[r2SCAN] SrPdTeO6 in P312, No. 149 (remark: signs depend on the cell's orientation): lattice-mediated part of the Pockels coefficient r22 = 0.50 pm/V, lattice-mediated part of the Pockels coefficient r41 = -0.09 pm/V